Q: What does one-shot HSE06 on r2SCAN+rVV10 orbitals and geometries give for an unsupported (211) nanosheet comprising 5 cationic layers of antipolar Pbca-ZrO2 (indexing cell 10.1 × 5.3 × 5.1 Å, biaxial strain: +1.5%, adsorbates: none) (remark: this method missed its lab check; the k-mesh can miss a band edge)?
A: The ionisation energy (from the bulk band edge, mean of both faces) is 8.02 eV.

Q: What does r2SCAN+rVV10 give for a free-standing HfO2 slab (parent phase: polar orthorhombic Pca21, orientation: (111), cation layers: 8) (polar axis [001], adsorbed species: OH⁻ (positive face) and H⁺ (negative face), 1 each per 45 Å²) (remark: not checked against measurements; sensitive to the arrangement of H; the k-mesh can miss a band edge)?
A: The ionisation energy (polarization's positive face) is 6.52 eV, the ionisation energy (polarization's negative face) is 5.82 eV, the electron affinity (polarization's positive face) is 2.26 eV, the electron affinity (polarization's negative face) is 1.56 eV and the calculated band gap (counting any surface states) is 4.26 eV.

Task: estimate the r2SCAN+rVV10 result for a free-standing Hf0.5Zr0.5O2 slab (parent phase: polar orthorhombic Pca21, orientation: (001), cation layers: 6) (polar axis c, Hf and Zr in alternate planes, at -3% biaxial strain, bare, faces named by its polarization as cut) (remark: not checked against measurements; the film left that phase as it relaxed, and what it became depends on the search; the k-mesh can miss a band edge).
Answer: ionisation energy (polarization's positive face) 7.80 eV, ionisation energy (polarization's negative face) 7.80 eV, electron affinity (polarization's positive face) 3.57 eV, electron affinity (polarization's negative face) 3.57 eV and calculated band gap (counting any surface states) 4.23 eV

Task: estimate the r2SCAN+rVV10 result for a free-standing (112) film of 6 cation layers cut from anatase (I41/amd) TiO2 (with 1 × (O replaced by 2 F) on each face per 29 Å² cell) (remark: the same calculation in HSE06 missed its lab check; the k-mesh can miss a band edge).
Answer: ionisation energy (from the bulk band edge, mean of both faces) 8.78 eV